| Formula | Space group | System | Method | Remark | Result |
|---|---|---|---|---|---|
| CdZn3Se4 (cadmium zinc selenide) | #38 | zinc-site aluminum, site 4e at 0.5 0.25 0.25 | DFT-HSE06 | - | transition level above valence band (+1/0) 2.01 eV; transition level below conduction band (+1/0) 0.02 eV |
| monoclinic HfO2 | - | complex of a lithium interstitial defect and oxygen-site carbon | PBE0 | the host may rearrange around C_O–Li_i(+7); C_O–Li_i(+7) may not be converged; the host may rearrange around C_O(+6); C_O(+6) may not be converged | binding energy (positive if they attract) (C_O(+6) + Li_i(+1) → C_O–Li_i(+7)) -0.90 eV |
| Sc2BC2(001) surface | #139 | Sc termination above C | DFT-r2SCAN | - | tensile surface stress averaged over directions 4.4 N/m |
| low-temperature monoclinic BaBiO3(001) surface | #14 | O termination above 2 Ba, from the bulk band edges | DFT-r2SCAN | - | electron affinity 2.3 eV |
| FeSi64 (iron silicide) | #215 | (100) slab, 8 Si termination above 8 Si, 8 Si, 8 Si, 8 Si, 8 Si and FeSi8, from the bulk band edges | DFT-r2SCAN | - | electron affinity 4.4 eV |
| CaSn2F6 (calcium tin fluoride) | #2 | missing fluorine atom, site 2i at 0.14 0.92 0.4, in the growth that favours it most | r²SCAN+rVV10 with HSE06 band edges | - | formation energy with Fermi level at valence band top (charge +1) -1.38 eV; formation energy with Fermi level at valence band top (charge 0) 1.61 eV; formation energy with Fermi level at valence band top (charge -1) 4.95 eV |
| Ba2YRu0.25Ir0.75O6 | #225 | random solid solution | DFT-r2SCAN | - | formation energy -2.7 eV/atom |
| 4H-SiC | #186 | carbon-site beryllium, site 2a at 0 0 0.19 | DFT-HSE06 | further charges may be stable | transition level above valence band (+4/+3) 0.75 eV; transition level below conduction band (+4/+3) 2.40 eV; transition level above valence band (+3/+2) 0.87 eV; transition level below conduction band (+3/+2) 2.27 eV; transition level above valence band (+2/0) 1.11 eV; transition level below conduction band (+2/0) 2.04 eV |